Relaxed structures from a DFT study of N at the coincidence interface of Ir(111) with β-Si3N4(0001)

They can include metastable forms and reference structures, such as a clean host or a free molecule. Learned potentials proposed many of the starting structures, and made any amorphous part.

A periodic cell (Ir125N97Si72), relaxed in r2SCAN with the first 67 atoms held:
294
Lattice="13.5935 0 0 -6.7967 11.7723 0 -0.6622 -0.2067 22.9038" pbc="T T T"
Ir -0.175 1.789 1.442
Ir 5.171 1.795 1.435
Ir 10.735 1.868 1.389
Ir 0.954 4.197 1.37
Ir -2.969 6.338 1.383
Ir -3.002 11.196 1.44
Ir -0.253 11.193 1.434
Ir 9.219 4.051 1.47
Ir 7.773 6.46 1.53
Ir -0.32 6.565 1.455
Ir 2.485 6.605 1.521
Ir 5.256 11.116 1.526
Ir -1.621 4.132 1.635
Ir 3.691 4.161 1.587
Ir 6.486 4.155 1.584
Ir -4.312 8.729 1.578
Ir 1.13 8.877 1.57
Ir 3.842 8.855 1.643
Ir -5.702 11.151 1.582
Ir 2.544 11.29 1.57
Ir 2.469 1.737 1.694
Ir 7.839 1.787 1.68
Ir 5.148 6.513 1.658
Ir 6.515 8.815 1.656
Ir -1.596 8.893 1.679
Si 2.797 -0.15 20.997
N 4.523 0.003 20.964
N 11.264 1.145 21
N 2.027 1.412 20.97
N 6.979 1.462 20.963
Si 5.244 1.575 20.997
N 0.154 5.288 21.009
N 8.917 5.367 21.014
N -2.249 8.92 20.965
N 1.953 9.21 21.017
N 6.962 9.413 21.047
Si -1.275 10.36 20.984
Si -1.239 2.528 21.108
Si 9.57 3.732 21.108
N 4.636 4.958 21.062
Si -1.589 5.54 21.111
Si 5.614 6.447 21.135
Si 2.742 7.613 21.112
Si 5.185 9.518 21.121
N -2.284 3.933 21.216
N 4.514 7.858 21.194
N 8.872 -0.081 22.366
Si 10.645 0.282 22.378
Si 7.887 1.444 22.43
Si 1.595 2.211 22.436
N 4.719 2.359 22.413
N 2.426 3.825 22.381
Si 4.23 4.003 22.446
Si 1.222 5.179 22.379
Si 8.481 6.345 22.387
N 6.786 6.453 22.375
N 2.162 6.594 22.355
N -4.546 8.063 22.375
Si -2.733 8.147 22.429
Si -5.604 9.538 22.435
Si 1.342 10.043 22.408
N -0.333 10.408 22.403
N 4.593 10.528 22.363
N -4.419 10.777 22.409
N -0.151 2.511 22.5
N 9.013 2.805 22.5
N -2.12 6.487 22.5
Ir 11.979 1.023 3.637
Ir 1.069 5.695 3.634
Ir 9.274 5.687 3.648
Ir 3.86 0.97 3.743
Ir 6.495 0.97 3.747
Ir 5.145 3.345 3.748
Ir -4.331 10.392 3.749
Ir 1.102 10.443 3.737
Ir -1.625 10.465 3.745
Ir 1.075 0.989 3.803
Ir 9.27 1.03 3.811
Ir -0.265 3.346 3.792
Ir 2.425 3.343 3.826
Ir 7.899 3.367 3.784
Ir 10.617 3.361 3.8
Ir -1.616 5.705 3.788
Ir 3.771 5.711 3.783
Ir 6.525 5.686 3.787
Ir -2.969 8.034 3.81
Ir 7.904 8.028 3.767
Ir -0.254 8.051 3.78
Ir 2.431 8.075 3.771
Ir 5.166 8.061 3.825
Ir 6.546 10.423 3.8
Ir 3.834 10.45 3.768
Ir -0.282 0.202 6.014
Ir 2.436 0.208 5.988
Ir 5.162 0.218 5.997
Ir 7.889 0.216 5.956
Ir 10.623 0.202 5.987
Ir -1.632 2.541 5.973
Ir 1.076 2.554 6.002
Ir 3.806 2.56 5.976
Ir 6.541 2.569 5.97
Ir 9.261 2.587 5.994
Ir -2.992 4.932 5.973
Ir -0.246 4.906 5.962
Ir 2.443 4.933 5.965
Ir 5.146 4.904 5.971
Ir 7.884 4.94 5.981
Ir -4.365 7.267 5.95
Ir -1.613 7.262 5.97
Ir 1.117 7.276 5.989
Ir 3.79 7.28 6.009
Ir 6.522 7.265 6.014
Ir -5.704 9.629 5.969
Ir -2.995 9.627 5.966
Ir -0.264 9.635 5.968
Ir 2.459 9.645 5.956
Ir 5.177 9.63 6.023
Ir -1.613 4.143 8.147
Ir -1.631 8.835 8.139
Ir -0.281 1.753 8.248
Ir 2.454 1.761 8.22
Ir 5.185 1.789 8.166
Ir 7.909 1.789 8.163
Ir 10.637 1.788 8.209
Ir 1.086 4.145 8.193
Ir 3.795 4.139 8.188
Ir 6.532 4.138 8.181
Ir 9.255 4.155 8.209
Ir -3.046 6.522 8.181
Ir -0.26 6.495 8.158
Ir 5.143 6.464 8.185
Ir -4.366 8.831 8.21
Ir 1.081 8.836 8.156
Ir 3.778 8.833 8.193
Ir 6.509 8.842 8.223
Ir -5.72 11.207 8.233
Ir -2.981 11.178 8.15
Ir -0.233 11.211 8.182
Ir 2.458 11.196 8.16
Ir 7.895 6.514 8.252
Ir 5.159 11.161 8.323
Ir 2.401 6.486 8.354
Ir -1.688 5.773 10.238
Ir 3.881 0.952 10.339
Ir 9.278 1.003 10.32
Ir 2.436 3.339 10.333
Ir 5.071 7.995 10.332
Ir -1.542 10.431 10.302
Ir 6.685 1.017 10.395
Ir -0.244 3.253 10.416
Ir 5.209 3.309 10.426
Ir 7.932 3.348 10.412
Ir 10.669 3.397 10.407
Ir 6.524 5.692 10.387
Ir -0.326 8.049 10.41
Ir -2.988 8.121 10.443
Ir -4.312 10.446 10.374
Ir 1.141 10.389 10.391
Ir 11.889 0.928 10.47
Ir 1.155 1.045 10.491
Ir 3.793 5.564 10.482
Ir 9.201 5.784 10.497
Ir 7.841 8.104 10.461
Ir 6.573 10.411 10.501
Ir 0.955 5.617 10.571
Ir 2.313 7.996 10.661
Ir 3.78 10.354 10.668
N 2.184 9.644 11.981
N -0.893 8.187 12.252
N -2.138 8.323 12.31
Si 5.157 2.078 12.412
Si 9.332 3.736 12.427
N 7.017 9.33 12.368
Si 5.254 9.528 12.44
Si -0.898 11.324 12.39
Si -4.149 11.59 12.435
N 4.306 0.472 12.456
N 11.597 1.062 12.503
N 1.667 1.226 12.5
Si -1.175 2.55 12.493
N -2.429 3.81 12.506
Si -1.59 5.435 12.504
N 0.134 5.387 12.53
N 8.985 5.401 12.522
Si 5.783 6.32 12.472
Si 3.223 6.916 12.511
N 4.783 7.833 12.472
N 6.702 1.173 12.593
N 4.251 5.427 12.664
N 9.091 0.046 13.687
Si 1.593 10.204 13.658
Si 10.878 0.207 13.779
Si 7.971 1.393 13.828
Si 1.46 2.298 13.814
N 2.204 3.917 13.782
N -4.55 7.865 13.791
Si -5.556 9.31 13.791
N -0.189 10.446 13.754
N 4.785 2.752 13.94
N 8.903 2.867 13.87
Si 3.901 4.249 13.925
Si 1.145 5.337 13.874
Si 8.381 6.237 13.863
N -2.136 6.3 13.943
N 2.231 6.748 13.913
Si -2.823 7.892 13.902
N 4.758 10.354 13.882
N -4.478 10.677 13.881
N -0.242 2.612 13.954
N 6.636 6.334 13.956
N 2.011 9.306 15.149
N 4.541 0.044 15.186
N -2.231 8.868 15.23
Si -1.215 10.35 15.19
N 11.325 1.035 15.274
N 2.015 1.447 15.268
N 7.001 1.445 15.291
Si 5.248 1.694 15.282
Si -1.259 2.486 15.335
Si 9.505 3.731 15.303
N -2.324 3.888 15.318
N 0.181 5.375 15.338
N 8.828 5.361 15.322
Si 5.566 6.43 15.343
Si 2.742 7.684 15.273
N 4.521 7.864 15.254
N 7.026 9.307 15.255
Si 5.26 9.48 15.295
Si -4.028 11.61 15.274
N 4.468 5.053 15.371
Si -1.585 5.493 15.359
Si 1.527 10.156 16.639
N 9.047 0.001 16.673
Si 10.814 0.184 16.704
Si 8.002 1.436 16.716
Si 1.525 2.317 16.711
N 4.758 2.528 16.733
N 2.244 3.946 16.734
Si 1.201 5.388 16.741
Si 8.331 6.235 16.741
N 2.219 6.851 16.727
N -4.533 7.859 16.707
Si -2.765 8.038 16.709
Si -5.58 9.297 16.705
N -0.241 10.311 16.651
N 4.758 10.342 16.731
N -4.541 10.743 16.706
N -0.246 2.475 16.76
N 9.021 2.884 16.752
Si 4.006 4.142 16.771
N -2.055 6.411 16.768
N 6.562 6.42 16.773
N 4.522 0.01 18.107
N 11.321 1.043 18.148
N 2.012 1.446 18.146
N 7.011 1.453 18.149
N -2.258 8.893 18.134
N 2.011 9.295 18.108
Si -1.227 10.346 18.109
Si -4.042 11.598 18.143
Si 5.24 1.634 18.152
Si -1.24 2.489 18.197
Si 9.545 3.746 18.192
N -2.281 3.929 18.221
N 4.532 4.987 18.205
N 0.208 5.395 18.177
N 8.807 5.361 18.175
Si -1.56 5.551 18.21
Si 5.564 6.435 18.214
Si 2.748 7.677 18.174
N 4.515 7.862 18.197
N 7.009 9.319 18.152
Si 5.236 9.482 18.183
N -0.237 10.331 19.549
N 9.053 0 19.613
Si 10.818 0.194 19.587
Si 8.015 1.446 19.578
Si 1.522 2.318 19.583
N -0.251 2.479 19.638
N 4.747 2.498 19.585
N 9.041 2.897 19.635
N 2.255 3.943 19.645
Si 4.036 4.12 19.632
Si 1.204 5.379 19.603
Si 8.324 6.232 19.606
N -2.047 6.418 19.642
N 6.565 6.435 19.638
N 2.25 6.809 19.608
N -4.556 7.861 19.628
Si -2.783 8.036 19.575
Si -5.603 9.314 19.604
Si 1.522 10.142 19.567
N 4.733 10.346 19.613
N -4.549 10.738 19.575

A slab (Ir125N97Si72), relaxed in r2SCAN with the first 67 atoms held:
294
Lattice="13.5935 0 0 -6.7967 11.7723 0 0 0 34.08" pbc="T T F"
N 4.512 0.007 15.265
N 11.263 1.143 15.309
N 2.021 1.412 15.267
N 6.974 1.462 15.267
Si 5.238 1.579 15.294
N 4.63 4.959 15.343
N 0.153 5.286 15.309
N 8.916 5.365 15.309
N -2.256 8.92 15.267
N 1.944 9.202 15.343
N 6.962 9.406 15.343
Si -1.286 10.365 15.294
Si -4.009 11.622 15.294
Si -1.24 2.526 15.41
Si 9.57 3.73 15.41
Si -1.59 5.539 15.41
Si 5.612 6.444 15.424
Si 2.74 7.608 15.424
Si 5.184 9.514 15.424
N 11.308 3.931 15.517
N 4.512 7.856 15.495
Si 10.638 0.276 16.682
Si 7.883 1.437 16.733
Si 1.588 2.211 16.733
N 4.718 2.366 16.71
N 2.419 3.825 16.675
Si 4.221 4.007 16.731
Si 1.216 5.178 16.682
Si 8.479 6.34 16.682
N 6.784 6.451 16.665
N 2.16 6.59 16.665
N -4.545 8.058 16.675
Si -2.731 8.146 16.733
Si 7.99 9.528 16.731
Si 1.325 10.032 16.731
N -0.345 10.422 16.71
N 4.593 10.525 16.665
N -4.431 10.778 16.71
N 2.068 11.683 16.675
N -0.155 2.509 16.801
N 9.012 2.798 16.801
N -2.118 6.487 16.801
Ir 4.514 1.592 18.641
Ir 10.074 1.666 18.585
Ir 0.295 3.995 18.585
Ir 9.963 6.134 18.585
Ir -3.658 10.989 18.641
Ir -0.913 10.986 18.641
Ir -0.835 1.588 18.661
Ir 8.554 3.848 18.661
Ir 7.115 6.255 18.73
Ir -0.98 6.359 18.661
Ir 1.825 6.401 18.73
Ir 4.596 10.91 18.73
Ir 11.308 3.931 18.84
Ir 3.032 3.961 18.783
Ir 5.827 3.951 18.783
Ir 8.624 8.521 18.783
Ir 0.473 8.669 18.783
Ir 7.236 10.947 18.783
Ir 1.879 11.084 18.783
Ir 1.815 1.53 18.889
Ir 7.179 1.582 18.889
Ir 4.49 6.31 18.857
Ir 3.184 8.647 18.857
Ir 5.862 8.61 18.857
Ir -2.255 8.682 18.889
N 4.512 0.008 6.5
N 11.309 3.932 6.519
N 4.512 7.856 6.518
N 11.292 1.086 6.721
N 6.989 1.412 6.713
N 2.058 1.45 6.713
N 4.492 5.014 6.717
N 0.189 5.34 6.721
N 8.853 5.37 6.721
N -2.307 8.933 6.713
N 2.061 9.294 6.717
N 6.983 9.259 6.717
Si 2.811 0.054 6.941
Si 5.403 1.458 6.941
Si -1.474 10.284 6.941
Si 12.12 2.437 6.957
Si 9.609 3.977 6.957
Si -1.395 5.382 6.957
Si 5.325 6.362 6.956
Si 2.812 7.899 6.956
Si 5.399 9.306 6.956
N 9.045 0.006 8.084
Si 10.8 0.193 8.062
Si 8.006 1.433 8.055
Si 1.531 2.321 8.055
N 4.71 2.466 8.138
N 2.247 3.934 8.084
Si 4.002 4.121 8.057
Si 1.207 5.36 8.062
Si 8.326 6.242 8.062
N 9.041 7.855 8.084
Si -2.798 8.041 8.055
Si 8.002 9.281 8.057
Si 1.533 10.165 8.057
N -0.255 10.379 8.138
N -4.513 10.722 8.138
N -0.256 2.537 8.156
N 9.087 2.872 8.156
N -2.091 6.386 8.156
N 6.541 6.459 8.157
N 2.288 6.798 8.156
N 4.708 10.311 8.156
N 4.512 0.008 9.528
N 11.335 1.014 9.581
N 1.974 1.448 9.57
N 7.029 1.486 9.57
Si 5.263 1.639 9.602
Si -1.248 2.469 9.624
Si 9.524 3.765 9.624
N 11.309 3.932 9.559
N 4.535 4.944 9.578
N 0.229 5.413 9.581
N 8.77 5.368 9.581
Si -1.536 5.561 9.624
Si 5.549 6.394 9.624
Si 2.728 7.689 9.624
N 4.512 7.856 9.557
N -2.263 8.861 9.57
N 1.979 9.293 9.578
N 7.023 9.332 9.578
Si 5.26 9.484 9.624
Si -1.247 10.315 9.602
Si -4.072 11.614 9.602
N 9.046 0.005 11.025
Si 10.809 0.187 11.015
Si 8.009 1.441 11.005
Si 1.522 2.319 11.005
N -0.25 2.49 11.048
N 4.749 2.501 11.019
N 9.043 2.891 11.048
N 2.247 3.936 11.025
Si 4.01 4.12 11.015
Si 1.208 5.371 11.015
Si 8.316 6.237 11.015
N -2.053 6.414 11.048
N 6.546 6.411 11.046
N 2.244 6.816 11.046
N 9.04 7.854 11.025
Si -2.792 8.035 11.005
Si 7.998 9.289 11.015
Si 1.528 10.158 11.015
N -0.244 10.328 11.019
N 4.746 10.34 11.046
N -4.562 10.738 11.019
N 4.512 0.007 12.427
N 2 1.444 12.444
N 7.012 1.465 12.444
N -2.273 8.886 12.444
N 11.325 1.044 12.458
Si 5.239 1.629 12.451
Si -1.246 2.493 12.493
Si 9.543 3.751 12.493
N 11.309 3.932 12.507
N 4.529 4.974 12.464
N 0.208 5.39 12.458
N 8.799 5.361 12.458
Si -1.558 5.551 12.493
Si 5.557 6.423 12.495
Si 2.749 7.667 12.495
N 4.512 7.856 12.5
N 2.008 9.281 12.464
N 6.999 9.311 12.464
Si 5.23 9.477 12.495
Si -1.243 10.34 12.45
Si -4.052 11.598 12.451
Si 10.815 0.194 13.895
Si 8.011 1.446 13.879
Si 1.517 2.318 13.879
N -0.255 2.484 13.935
N 4.743 2.499 13.878
N 9.041 2.897 13.935
N 2.251 3.941 13.936
Si 4.031 4.121 13.905
Si 1.199 5.372 13.895
Si 8.319 6.228 13.895
N -2.046 6.413 13.935
N 6.559 6.425 13.921
N 2.25 6.798 13.921
N 9.033 7.855 13.935
Si -2.789 8.03 13.879
Si 7.987 9.307 13.905
Si 1.518 10.139 13.905
N -0.243 10.334 13.878
N 4.727 10.344 13.921
N -4.558 10.734 13.878
N 2.252 11.771 13.936
Ir 11.319 0.817 20.837
Ir 0.403 5.487 20.843
Ir 8.613 5.475 20.843
Ir 0.424 0.786 20.997
Ir 3.198 0.764 20.951
Ir 5.829 0.761 20.953
Ir 8.602 0.815 21.022
Ir -0.931 3.137 21.003
Ir 1.763 3.138 21.019
Ir 4.486 3.135 20.956
Ir 9.95 3.148 21.005
Ir 7.238 3.155 20.994
Ir -2.278 5.497 21.006
Ir 3.112 5.493 20.971
Ir 5.867 5.467 20.984
Ir -3.622 7.823 21.019
Ir -0.919 7.839 20.997
Ir 4.513 7.849 21.019
Ir 7.252 7.818 20.97
Ir 1.773 7.871 20.982
Ir -4.982 10.182 20.956
Ir 0.44 10.229 20.957
Ir 3.17 10.242 20.972
Ir 5.901 10.216 20.985
Ir -2.285 10.256 20.953
Ir 1.793 0 23.195
Ir 4.513 0.002 23.218
Ir 7.231 0.011 23.178
Ir 11.304 2.35 23.189
Ir 0.425 2.35 23.203
Ir 3.15 2.351 23.181
Ir 5.87 2.361 23.198
Ir 8.591 2.371 23.203
Ir -0.913 4.708 23.183
Ir 1.795 4.72 23.19
Ir 4.5 4.707 23.184
Ir 7.223 4.723 23.197
Ir 9.947 4.718 23.185
Ir -2.272 7.05 23.204
Ir 0.45 7.064 23.195
Ir 3.142 7.075 23.193
Ir 5.872 7.053 23.192
Ir 8.583 7.059 23.189
Ir -3.643 9.421 23.177
Ir -0.913 9.423 23.196
Ir 1.798 9.433 23.184
Ir 4.527 9.422 23.193
Ir 7.243 9.411 23.185
Ir 3.159 11.77 23.19
Ir 5.87 11.761 23.197
Ir 1.794 1.57 25.412
Ir 4.508 1.568 25.391
Ir 7.229 1.577 25.411
Ir 9.954 1.579 25.387
Ir 12.667 1.571 25.397
Ir 0.43 3.928 25.39
Ir 3.144 3.926 25.391
Ir 5.873 3.929 25.398
Ir 8.59 3.932 25.402
Ir 11.311 3.921 25.394
Ir -0.928 6.29 25.415
Ir 1.787 6.282 25.401
Ir 4.512 6.281 25.399
Ir 7.238 6.278 25.401
Ir 9.962 6.285 25.405
Ir -4.984 8.632 25.406
Ir -2.278 8.636 25.362
Ir 0.427 8.639 25.41
Ir 3.156 8.636 25.399
Ir 5.875 8.632 25.4
Ir -3.634 10.976 25.402
Ir -0.924 10.986 25.4
Ir 1.804 11.002 25.387
Ir 4.515 10.997 25.399
Ir 7.227 10.991 25.393
Ir 0.433 0.789 27.578
Ir 3.151 0.789 27.579
Ir 5.877 0.787 27.58
Ir 8.595 0.798 27.571
Ir 11.306 0.785 27.568
Ir -0.926 3.137 27.574
Ir 1.791 3.139 27.568
Ir 7.227 3.143 27.574
Ir 9.953 3.136 27.575
Ir 4.514 3.155 27.557
Ir -2.282 5.431 27.567
Ir 0.444 5.488 27.58
Ir 3.159 5.493 27.567
Ir 5.865 5.489 27.575
Ir 8.588 5.494 27.579
Ir -3.707 7.812 27.647
Ir 1.799 7.85 27.581
Ir 4.514 7.847 27.572
Ir 7.225 7.846 27.574
Ir -5.056 10.232 27.556
Ir 0.491 10.232 27.553
Ir 3.165 10.206 27.566
Ir 5.868 10.209 27.573
Ir -0.859 7.814 27.65
Ir -2.285 10.287 27.654
N -2.282 8.639 28.677

A slab (Ir125N97Si72), relaxed in r2SCAN with the first 67 atoms held:
294
Lattice="13.5935 0 0 -6.7967 11.7723 0 0 0 34.08" pbc="T T F"
N 4.512 0.007 15.265
N 11.263 1.143 15.309
N 2.021 1.412 15.267
N 6.974 1.462 15.267
Si 5.238 1.579 15.294
N 4.63 4.959 15.343
N 0.153 5.286 15.309
N 8.916 5.365 15.309
N -2.256 8.92 15.267
N 1.944 9.202 15.343
N 6.962 9.406 15.343
Si -1.286 10.365 15.294
Si -4.009 11.622 15.294
Si -1.24 2.526 15.41
Si 9.57 3.73 15.41
Si -1.59 5.539 15.41
Si 5.612 6.444 15.424
Si 2.74 7.608 15.424
Si 5.184 9.514 15.424
N 11.308 3.931 15.517
N 4.512 7.856 15.495
Si 10.638 0.276 16.682
Si 7.883 1.437 16.733
Si 1.588 2.211 16.733
N 4.718 2.366 16.71
N 2.419 3.825 16.675
Si 4.221 4.007 16.731
Si 1.216 5.178 16.682
Si 8.479 6.34 16.682
N 6.784 6.451 16.665
N 2.16 6.59 16.665
N -4.545 8.058 16.675
Si -2.731 8.146 16.733
Si 7.99 9.528 16.731
Si 1.325 10.032 16.731
N -0.345 10.422 16.71
N 4.593 10.525 16.665
N -4.431 10.778 16.71
N 2.068 11.683 16.675
N -0.155 2.509 16.801
N 9.012 2.798 16.801
N -2.118 6.487 16.801
Ir 4.514 1.592 18.641
Ir 10.074 1.666 18.585
Ir 0.295 3.995 18.585
Ir 9.963 6.134 18.585
Ir -3.658 10.989 18.641
Ir -0.913 10.986 18.641
Ir -0.835 1.588 18.661
Ir 8.554 3.848 18.661
Ir 7.115 6.255 18.73
Ir -0.98 6.359 18.661
Ir 1.825 6.401 18.73
Ir 4.596 10.91 18.73
Ir 11.308 3.931 18.84
Ir 3.032 3.961 18.783
Ir 5.827 3.951 18.783
Ir 8.624 8.521 18.783
Ir 0.473 8.669 18.783
Ir 7.236 10.947 18.783
Ir 1.879 11.084 18.783
Ir 1.815 1.53 18.889
Ir 7.179 1.582 18.889
Ir 4.49 6.31 18.857
Ir 3.184 8.647 18.857
Ir 5.862 8.61 18.857
Ir -2.255 8.682 18.889
N 4.512 0.007 6.501
N 11.309 3.931 6.519
N 4.512 7.856 6.519
N 11.291 1.085 6.721
N 2.058 1.45 6.713
N 6.988 1.412 6.713
N 4.492 5.014 6.718
N 0.189 5.34 6.721
N 8.852 5.369 6.721
N -2.307 8.933 6.713
N 2.061 9.293 6.718
N 6.983 9.259 6.718
Si 2.811 0.054 6.941
Si 5.403 1.457 6.941
Si -1.474 10.283 6.941
Si 12.12 2.436 6.957
Si 9.608 3.977 6.957
Si -1.395 5.381 6.957
Si 5.324 6.362 6.956
Si 2.812 7.899 6.956
Si 5.399 9.306 6.956
N 9.045 0.006 8.084
Si 10.8 0.193 8.062
Si 8.006 1.433 8.055
Si 1.53 2.321 8.055
N 4.71 2.466 8.139
N 2.247 3.933 8.084
Si 4.002 4.121 8.058
Si 1.207 5.36 8.062
Si 8.326 6.241 8.062
N 9.041 7.855 8.084
Si -2.798 8.041 8.055
Si 8.001 9.281 8.058
Si 1.533 10.165 8.058
N -0.255 10.379 8.139
N -4.513 10.722 8.139
N -0.256 2.537 8.156
N 9.087 2.872 8.156
N -2.091 6.385 8.156
N 6.541 6.459 8.157
N 2.288 6.797 8.157
N 4.707 10.311 8.157
N 4.512 0.007 9.528
N 11.335 1.014 9.581
N 1.973 1.447 9.571
N 7.028 1.486 9.571
Si 5.262 1.638 9.603
Si -1.248 2.469 9.624
Si 9.524 3.765 9.624
N 11.309 3.931 9.559
N 4.535 4.943 9.578
N 0.229 5.413 9.581
N 8.769 5.367 9.581
Si -1.536 5.561 9.624
Si 5.549 6.394 9.624
Si 2.728 7.689 9.624
N 4.512 7.856 9.558
N -2.263 8.861 9.571
N 1.978 9.292 9.578
N 7.023 9.332 9.578
Si 5.26 9.484 9.624
Si -1.247 10.314 9.602
Si -4.072 11.614 9.602
N 9.046 0.005 11.025
Si 10.808 0.187 11.015
Si 8.008 1.441 11.005
Si 1.522 2.319 11.005
N -0.251 2.49 11.048
N 4.749 2.501 11.02
N 9.043 2.89 11.048
N 2.247 3.935 11.025
Si 4.01 4.12 11.015
Si 1.208 5.37 11.015
Si 8.316 6.237 11.015
N -2.053 6.414 11.048
N 6.546 6.411 11.046
N 2.244 6.816 11.046
N 9.04 7.854 11.025
Si -2.792 8.035 11.005
Si 7.998 9.288 11.015
Si 1.528 10.158 11.015
N -0.244 10.328 11.02
N 4.746 10.34 11.046
N -4.563 10.738 11.02
N 4.512 0.007 12.428
N 2 1.444 12.444
N 7.012 1.465 12.444
N -2.273 8.886 12.444
N 11.325 1.044 12.458
Si 5.238 1.629 12.451
Si -1.246 2.493 12.494
Si 9.543 3.751 12.494
N 11.309 3.932 12.507
N 4.529 4.974 12.465
N 0.208 5.39 12.458
N 8.8 5.361 12.458
Si -1.558 5.551 12.494
Si 5.557 6.423 12.495
Si 2.749 7.667 12.495
N 4.512 7.856 12.5
N 2.008 9.281 12.465
N 6.999 9.311 12.464
Si 5.23 9.477 12.495
Si -1.244 10.34 12.451
Si -4.052 11.598 12.451
Si 10.815 0.194 13.895
Si 8.011 1.446 13.879
Si 1.517 2.318 13.879
N -0.255 2.484 13.935
N 4.743 2.499 13.878
N 9.041 2.897 13.935
N 2.251 3.941 13.936
Si 4.031 4.121 13.905
Si 1.199 5.372 13.895
Si 8.319 6.228 13.895
N -2.047 6.413 13.935
N 6.559 6.425 13.922
N 2.25 6.798 13.922
N 9.033 7.855 13.936
Si -2.789 8.03 13.879
Si 7.987 9.307 13.905
Si 1.518 10.139 13.905
N -0.243 10.334 13.878
N 4.727 10.344 13.922
N -4.558 10.734 13.878
N 2.252 11.771 13.936
Ir 11.317 0.821 20.843
Ir 0.4 5.488 20.839
Ir 8.61 5.476 20.844
Ir -2.288 10.262 20.947
Ir 0.421 0.789 20.994
Ir 3.197 0.767 20.951
Ir 5.827 0.771 20.955
Ir 8.602 0.823 21.024
Ir -0.934 3.14 21.004
Ir 1.76 3.141 21.018
Ir 4.484 3.138 20.955
Ir 9.945 3.149 21.005
Ir 7.236 3.156 20.997
Ir -2.285 5.492 21.008
Ir 3.117 5.491 20.974
Ir 5.866 5.467 20.987
Ir -3.631 7.824 21.022
Ir -0.921 7.839 20.994
Ir 7.251 7.818 20.972
Ir 1.771 7.871 20.981
Ir 4.518 7.85 21.023
Ir -4.986 10.187 20.954
Ir 0.443 10.235 20.953
Ir 3.171 10.244 20.966
Ir 5.899 10.218 20.985
Ir 1.788 0.003 23.194
Ir 4.51 0.005 23.215
Ir 7.228 0.003 23.165
Ir 9.952 0 23.187
Ir 0.42 2.353 23.201
Ir 3.147 2.357 23.178
Ir 5.869 2.364 23.204
Ir 8.585 2.37 23.213
Ir 11.301 2.355 23.186
Ir -0.921 4.713 23.184
Ir 1.792 4.725 23.187
Ir 4.496 4.713 23.193
Ir 7.221 4.727 23.2
Ir 9.948 4.726 23.193
Ir -2.268 7.067 23.191
Ir 0.446 7.071 23.193
Ir 3.133 7.083 23.18
Ir 5.864 7.054 23.202
Ir 8.583 7.065 23.199
Ir -3.638 9.42 23.177
Ir -0.923 9.422 23.191
Ir 1.793 9.438 23.182
Ir 4.522 9.427 23.192
Ir 7.241 9.416 23.186
Ir 5.865 11.765 23.194
Ir 1.789 1.573 25.406
Ir 4.508 1.576 25.39
Ir 7.225 1.589 25.424
Ir 9.947 1.583 25.393
Ir 12.662 1.575 25.397
Ir 0.425 3.932 25.387
Ir 3.141 3.933 25.393
Ir 5.873 3.936 25.396
Ir 8.582 3.938 25.401
Ir 11.305 3.934 25.404
Ir -0.921 6.285 25.397
Ir 1.784 6.285 25.398
Ir 4.516 6.279 25.419
Ir 7.233 6.275 25.403
Ir 9.941 6.274 25.41
Ir -2.279 8.64 25.406
Ir 0.433 8.64 25.391
Ir 3.149 8.642 25.395
Ir 5.87 8.637 25.404
Ir 8.596 8.63 25.398
Ir -3.64 10.991 25.386
Ir -0.925 11 25.383
Ir 1.794 11.003 25.39
Ir 4.51 11 25.397
Ir 7.228 10.995 25.395
Ir 0.434 0.789 27.572
Ir 3.153 0.781 27.573
Ir 5.87 0.793 27.57
Ir 8.585 0.798 27.569
Ir 11.305 0.78 27.573
Ir 1.776 3.146 27.571
Ir 4.448 3.115 27.557
Ir 10.012 3.115 27.573
Ir -0.92 3.153 27.574
Ir -2.289 5.494 27.576
Ir 0.435 5.494 27.573
Ir 3.149 5.501 27.568
Ir -3.635 7.851 27.569
Ir -0.915 7.865 27.572
Ir 1.774 7.861 27.568
Ir 4.507 7.853 27.572
Ir 7.229 7.918 27.562
Ir -5.001 10.217 27.558
Ir -2.289 10.213 27.573
Ir 0.434 10.192 27.553
Ir 3.155 10.212 27.563
Ir 5.866 10.221 27.573
Ir 7.227 3.045 27.692
Ir 5.777 5.551 27.692
Ir 8.676 5.558 27.694
N 7.226 4.714 28.655
